Simulation summary

With r²SCAN+rVV10, we obtain for isolated Mo(ads) on biaxially strained W(110) (ε = −3%, compressive) a distance to the nearest W atom (at its lowest site) of 2.44 Å, a height above the clean surface's outermost atom (at its lowest site) of 1.89 Å, a Bader charge (at its lowest site) of -0.05 e and a magnitude of its Hirshfeld spin moment (at its lowest site) of 0.00 μB.

With r²SCAN+rVV10, we obtain for the C monomer on monolayer WSe2 (remark: the adatom is metastable, as it's lower once it enters or rearranges the surface) a distance to the nearest W atom (at its lowest site) of 2.07 Å, a height above the clean surface's outermost atom (at its lowest site) of -1.66 Å, a Bader charge (at its lowest site) of -0.85 e and a magnitude of its Hirshfeld spin moment (at its lowest site) of 0.00 μB.

Calculations on a single Mo adatom on a bilayer of W adopting the in-plane lattice of Mo(110) with r²SCAN+rVV10 (remark: the added element's arrangement is assumed) yield a distance to the nearest W atom (at its lowest site) of 2.44 Å, a height above the clean surface's outermost atom (at its lowest site) of 1.85 Å, a Bader charge (at its lowest site) of -0.09 e and a magnitude of its Hirshfeld spin moment (at its lowest site) of 0.00 μB.

Calculations on an Ir monomer on the bare WC(0001) surface with W termination with r²SCAN+rVV10 yield a distance to the nearest W atom (at its lowest site) of 2.49 Å, a height above the clean surface's outermost atom (at its lowest site) of 1.85 Å, a Bader charge (at its lowest site) of -0.84 e and a magnitude of its Hirshfeld spin moment (at its lowest site) of 0.42 μB.

With r²SCAN+rVV10, we obtain for a single W adatom on a pseudomorphic W monolayer on Ru(0001) (remark: the added element's arrangement is assumed) a distance to the nearest W atom (at its lowest site) of 2.47 Å, a height above the clean surface's outermost atom (at its lowest site) of 1.88 Å, a Bader charge (at its lowest site) of -0.07 e and a magnitude of its Hirshfeld spin moment (at its lowest site) of 0.00 μB.

Calculations on an individual oxygen atom on otherwise adsorbate-free W2N(001) with a tetragonal β-Mo2N-type lattice with rev-vdW-DF2 (remark: the surface is metastable, as it has a lower form) yield a distance to the nearest W atom (at its lowest site) of 1.72 Å, a height above the clean surface's outermost atom (at its lowest site) of 1.77 Å, a Bader charge (at its lowest site) of -0.87 e and a magnitude of its Hirshfeld spin moment (at its lowest site) of 0.00 μB.

With r²SCAN+rVV10, we obtain for a single Ir adatom on Ir(111) with a 3:1 Ir:W mixed surface layer (remark: the program warned about an electronic state; the added element's arrangement is assumed) a distance to the nearest W atom (at its lowest site) of 2.35 Å, a height above the clean surface's outermost atom (at its lowest site) of 1.82 Å, a Bader charge (at its lowest site) of -0.32 e and a magnitude of its Hirshfeld spin moment (at its lowest site) of 0.00 μB.